Calculated properties

With PET-MAD-S 1.6 (machine-learned potential), we obtain for the (11-20) surface of ScAl2P3 (P-6m2) (3.6 Å film) a surface energy of 0.58 J m⁻².

Calculations on the (010) surface of titanium chromium nitride (Ti3CrN4) (C2/m, no. 12) (4.4 Å slab) with SevenNet-0 (machine-learned potential) yield a surface energy of 2.34 J m⁻².

With PET-OMat-S (machine-learned potential), we obtain for the (100) surface of palladium selenide (PdSe2) (Pa-3, no. 205) (12.4 Å slab) a surface energy of 0.20 J m⁻².

Calculations on the (11-20) surface of Li2TaNbO6 (R-3) (5.2 Å film) with AM05 (remark: doubtful: it includes the strain energy of another functional's geometry) yield a surface energy of 0.92 J m⁻².

With GGA-PBE, we obtain for the (100) surface of strontium copper antimonide (SrCu2Sb2) (P4/nmm, no. 129) (9.2 Å slab) a surface energy of 0.58 J m⁻².

With LDA, we obtain for the (11-20) surface of ordered CdS0.5Se0.5 (P3m1, no. 156) (4.3 Å slab) (remark: doubtful: it includes the strain energy of another functional's geometry) a surface energy of 0.40 J m⁻².

Calculations on the (001) surface of Pd (Fm-3m, no. 225) (5.8 Å slab) with GGA-PBEsol yield a surface energy of 1.91 J m⁻². Experiment gives Pd (fcc, Fm-3m) a mean surface energy of 2.1 J/m².

Calculations on the (10-10) surface of HfTiN2 (P-3m1) (10.7 Å film) with GGA-PBE yield a surface energy of 1.64 J m⁻².

Calculations on the (100) surface of lutetium zirconium antimonide (LuZrSb) (I4/mmm, no. 139) (8.5 Å slab) with r²SCAN (remark: doubtful: it includes the strain energy of another functional's geometry) yield a surface energy of 1.40 J m⁻².

With GGA-PBEsol, we obtain for the (11-20) surface of NaTaO3 (R3c) (5.5 Å film) a surface energy of 0.95 J m⁻².

With PET-OMAD-S+D3(BJ) (machine-learned potential), we obtain for the (010) surface of indium aluminum phosphide (InAl2P3) (Imm2, no. 44) (11.9 Å slab) a surface energy of 1.28 J m⁻².

Calculations on the (100) surface of HgMg4Te5 (I-4) (20.4 Å film) with SevenNet-0 (machine-learned potential) yield a surface energy of 0.42 J m⁻².